DFT results

formula; symmetry; theory; remark; result
rhombohedral SnSb₂Br₂; R-3m; r2SCAN with independent particles and rev-vdW-DF2's gap, where absorption reaches 1 per μm; 0.60 eV above the gap; absorption onset (α = 1 μm⁻¹) 0.79 eV
Sm2LuV3O12; I41/a; r²SCAN; -; V/N 12.0 Å³ per atom